Task: estimate the r²SCAN+rVV10, from the optical spectrum result for tetragonal Nb5Te4 in #87.
Answer: Drude plasma energy ħω_p 2.81 eV

Q: What does r²SCAN, from the optical spectrum give for orthorhombic CaMg2Ag in #63?
A: The Drude plasma energy ħω_p is 5.02 eV.

Q: What does r²SCAN, from the optical spectrum give for tetragonal CuGaAl in #129?
A: The Drude plasma energy ħω_p is 7.21 eV.

Task: estimate the r²SCAN, from the optical spectrum result for cubic Cu2BeAl in #225.
Answer: Drude plasma energy ħω_p 8.35 eV

Task: estimate the r²SCAN, from the optical spectrum result for tetragonal LiPt2Zn in #123 (wavelength: 633, thickness: 10).
Answer: Drude plasma energy ħω_p 6.79 eV

Q: What does r²SCAN, from the optical spectrum give for tetragonal Y3Sc6Tl2PbC3 in #123 (wavelength: 633, thickness: 10)?
A: The Drude plasma energy ħω_p is 1.72 eV.

Q: What does r²SCAN, from the optical spectrum give for trigonal Ba3CdIn2 in #164?
A: The Drude plasma energy ħω_p is 3.76 eV.

Q: What does r²SCAN, from the optical spectrum give for tetragonal AcBiTe in #139?
A: The Drude plasma energy ħω_p is 4.22 eV.